Within r²SCAN with semicore states, an O atom (bonded to 2 Ga and 1 Zn at 1.82 to 1.99 Å) in non-crystalline InGaZnO4 (pristine structure from quench run 1) (remark: such values missed their lab check; a learned potential made the glass) is found to have a quadrupole coupling C_Q of ¹⁷O of 5.36 MHz.